Computed values

[r2SCAN] melt-quenched amorphous InGaZnO4 (quench rate 270 K/ps), In atom (bonded to 4 O; to 5 O without the defect; 2.55 Å from the defect) at an O vacancy (charge 0; the missing O was bonded to 1 In and 2 Zn; nearest metals Zn at 1.7 Å, Zn at 1.7 Å, In at 2.5 Å, Ga at 3.6 Å and Zn at 3.6 Å) (remark: such values missed their lab check, which had only other elements; a learned potential made the glass): C_Q (e²qQ/h) of ¹¹⁵In = -319 MHz, asymmetry ηQ of the quadrupole coupling tensor = 0.56